formula, space group, system, method, remark, result
cubic Si (elemental silicon), Fd-3m, "brittle cleavage parallel to the (100) crystallographic plane, cut between atomic planes 1.36 Å apart", r²SCAN, -, decohesion stress at 1.4 Å opening without atomic relaxation 18.6 GPa; decohesion stress at 1.9 Å opening without atomic relaxation 9.88 GPa; decohesion stress at 2.6 Å opening without atomic relaxation 3.80 GPa; decohesion stress at 3.6 Å opening without atomic relaxation 0.90 GPa
amorphous InGaZnO4 of low density (4.75 g/cm³), -, "O atom (bonded to 1 In, 2 Ga and 1 Zn at 1.88 to 2.27 Å), defect-free, quenched sample 5", r²SCAN with semicore states, such values missed their lab check; a learned potential made the glass, ¹⁷O QCC (C_Q) -3.12 MHz
a 2-atom Mn cluster on α-cristobalite SiO2(101) with 4.9 single silanols per nm², -, lowest heaped or upright form, r²SCAN+rVV10, "the heaped form may be barely stable, or a saddle; its magnetic state differs between methods", "shortest Mn-Mn bond length in the cluster 2.56 angstrom; shortest bond length to surface O 2.21 angstrom; cluster charge by Bader (QTAIM) partitioning 0.14 e; net spin magnetisation of the cluster by Hirshfeld partitioning 9.7 Bohr magnetons; metal–support adhesion energy of the whole cluster, with the free cluster held in its adsorbed shape (positive if bound) 0.45 eV"
gas-phase dissociation MoCpMe(CO)3 → MoCpMe(CO)2 + CO, -, -, ωB97M-V//ωB97X-D3(BJ), not checked against measurements, D_0 1.47 eV
"SbEt3 adsorbed on hydroxylated α-Al2O3(0001), with 15.3 bridging OH per nm²", -, "coverage 0.73 per nm², intact", HSE06-D3//r²SCAN+rVV10, not checked against measurements, "electronic adsorption energy ΔE_ads, exothermic negative -0.88 eV"
reaction Al(iPr-amd)(CH3)2* → Al(CH3)2* + iPr-amd* on Al-terminated θ-CuAl2(001), -, "iPr-amd: N,N'-diisopropylacetamidinate", RPBE//rev-vdW-DF2, the top lies below the separated reactants or products, saddle-point energy with respect to the gaseous reactant 1.11 eV
(100)-(2×1) Si0.5Ge0.5 with one H on each dimer atom, -, "etch step (*Ge)2(*SiH)GeH + HF(g) → (*Ge)2(*SiH)GeF + H2(g) (HF replacing H), 1.22 nm² cell", HSE06-D3(BJ)//r²SCAN+rVV10, r2SCAN+rVV10 missed its lab check on barriers; a lower path may exist; one random arrangement of the alloy, barrier height measured from the adsorbed state 1.61 eV; E_TS relative to the separated reactants 1.42 eV; energy barrier of the back reaction from the adsorbed products 1.71 eV; overall barrier including desorption (largest rise from any state to a later one) 1.61 eV
β-Si3N4(0001) slab with 6.0 NH2 and 6.0 NH surface sites per nm², -, "reaction N-SiH2Cl* + NH2 → N-SiHCl* + NH3 (hydrogen abstraction by a radical; following N-H* + SiH2Cl2 → N-SiH2Cl* + HCl; the grafted Si is bonded to one NH of the surface), 1.50 nm² cell", HSE06-D3(BJ)//r²SCAN+rVV10 with a CCSD(T) cluster correction, not checked against measurements, intrinsic activation energy (adsorbed state to transition state) 0.27 eV; energy of the transition state with respect to the infinitely separated reactants 0.07 eV; back-reaction barrier from the surface-bound products 1.02 eV; overall energy barrier including desorption (largest rise from any state to a subsequent one) 0.27 eV
reaction TiCp2* → Ti(cyclo[CCHCHCHCH])(Cp)* + H* on Si-terminated C54-TiSi2(111), -, -, harmonic transition-state theory on r²SCAN+rVV10//rev-vdW-DF2, the same calculation in rev-vdW-DF2 missed its lab check on barriers, "200 °C forward rate constant, log10(k/s⁻¹) 6.9; 300 °C forward rate constant, log10(k/s⁻¹) 7.8; 400 °C forward rate constant, log10(k/s⁻¹) 8.4; log10(k_rev/s⁻¹) at 300 °C, per site at unit coverages 3.7"
"polar orthorhombic (Pca21) ZrO2 with Si on 6.25% of the cation sites, with the dopants filling adjacent cation planes in turn, normal to the polar phase's c axis", -, "stress-free, Zr30Si2O64 cell, uniform polarization reversal with the polar and spacer layers swapping roles", r²SCAN+rVV10, -, volume per cation site at the transition state 33.80 Å^3; calculated band gap E_g (at the transition state) 4.41 eV
decomposition of the BN adsorbate to B and N adatoms on rhodium (211), -, -, rev-vdW-DF2, -, "breaking B-N bond distance at the TS 2.08 angstrom; imaginary frequency of the transition state (magnitude, rigid slab) 109 cm^-1; total net Bader charge of the adsorbed species in the TS geometry -0.27 e; change in forward activation energy on including zero-point energy -0.03 eV"
gas-phase dissociative ionization e⁻ + ZrMe(OMe) → ZrMe⁺ + OCH3 + 2 e⁻, -, -, CCSD(T)//ωB97X-D3(BJ), not checked against measurements; a ground state's spin is unsure, thermochemical threshold at 0 K 11.26 eV
gas-phase reaction PH2(nPr) → PH + C3H8, -, -, CCSD(T)//PBE0-D3(BJ), not checked against measurements, "heat of reaction at 298 K (ΔH, negative if exothermic) 186.1 kJ/mol"
Mo, Im-3m, "solute Ru on the (110) surface, unreconstructed, with the step along [1-11], on the vicinal (5 4 -1) surface with terraces 11.5 Å wide, one Ru per 8.1 Å of step, with Ru as an adatom on the terrace", GGA-PBEsol, -, vertical distance above the unrelaxed terrace plane 1.69 angstrom; d_min(Ru-Mo) 2.36 angstrom
CH2N on N/Ti-terminated TiN(100), -, -, r²SCAN+rVV10//rev-vdW-DF2, the same calculation in rev-vdW-DF2 missed its lab check, "formation energy (gas-phase references: CH4, NH3, H2) 1.96 eV"
amorphous In-Zn oxide (In:Zn = 1:3), -, "Zn atom (with a share of the trapped electrons; neighbours O at 1.95, 1.98 and 2.10 Å; nearest metal Zn at 2.51 Å; 1.63 Å from the defect) at an O vacancy (charge 0; the missing O was bonded to 2 In and 2 Zn; nearest metals Zn at 1.6 Å, In at 2.0 Å, Zn at 2.2 Å, In at 2.6 Å and Zn at 2.7 Å)", HSE06 ΔSCF on r²SCAN geometries, not checked against measurements; a learned potential made the glass; it may ionize in a larger cell, ΔE_B(Zn 2p) with respect to the pristine-film Zn average -0.26 eV